At the the study of a defect (r²SCAN, against HSE06's band edges) level, Ag on Cu's site in Cu10Hg3Zn2Sn5S20 in C2 shows an E_form (mid-gap Fermi level, growth conditions favoring the defect) of 0.09 eV.
According to r²SCAN+D4, AgHgBr3 in #12 has a ρ_calc of 6.00 g/cc and a ΔE vs. competing phases of 28 meV per atom.
At the r²SCAN+rVV10 level, TiSnSb in #70 shows a K0 of 94 GPa.
According to r²SCAN, a (11-20)-oriented surface of Ti3Se4 in #176 has a H adsorption energy (r2SCAN) of -0.51 eV, a N adsorption energy (r2SCAN) of -1.32 eV and an E_ads(H) − E_ads(N) (r2SCAN) of 0.816 eV.